ωB97M-V/SMD//B3LYP-D4 run on TS2 (InCl2(H2O)-OIn(OH)2(H2O) + HCl, In–O cleavage, In2O3 cluster model, aq.), 3 further explicit waters, etchant at 1 mol/L, its parts already together, a path on which the metal first binds the new group; at this point: In-O breaks finished: In-O Wiberg bond order (bond to the leaving group) = 0.06, intrinsic atomic orbital charge on the central In = 1.21 e, intrinsic atomic orbital charge on the leaving O = -0.91 e
ωB97M-V/SMD//B3LYP-D4 run on transition state in the aqueous cleavage of the In-O bond of In(OH)2(H2O)-OZn(OH)(H2O)2 (a cluster model of an oxide of In, Ga, Zn or Sn, such as IGZO or ITO) by acid hydrolysis with H3O⁺, 3 further explicit waters, etchant at 1 mol/L, hydrolysis; at this point: In-O breaks and H transfer finished: In-O Wiberg bond order (bond to the leaving group) = 0.10, intrinsic atomic orbital charge on the central In = 1.59 e, intrinsic atomic orbital charge on the leaving O = -1.04 e
ωB97M-V/SMD//B3LYP-D4 run on first transition state in the aqueous cleavage of the In-O bond of In(OH)2(H2O)-OSn(OH)3 (a cluster model of an oxide of In, Ga, Zn or Sn, such as IGZO or ITO) by HF2⁻, 3 further explicit waters, etchant at 1 mol/L, a path on which the metal first binds the new group; at this point: In-F forms and H transfer finished: In-O Wiberg bond order (bond to the leaving group) = 0.40, intrinsic atomic orbital charge on the central In = 1.59 e, intrinsic atomic orbital charge on the leaving O = -0.88 e, In-F Wiberg bond order (forming bond) = 0.08
ωB97M-V/SMD//B3LYP-D4 run on third transition state in the aqueous cleavage of the In-O bond of In(OH)2(H2O)-OZn(OH)(H2O)2 (a cluster model of an oxide of In, Ga, Zn or Sn, such as IGZO or ITO) by H2O2 (keeping its O-O bond), 3 further explicit waters, etchant at 1 mol/L, a path on which the metal first binds the new group; at this point: In-O breaks finished: In-O Wiberg bond order (bond to the leaving group) = 0.09, intrinsic atomic orbital charge on the central In = 1.52 e, intrinsic atomic orbital charge on the leaving O = -1.05 e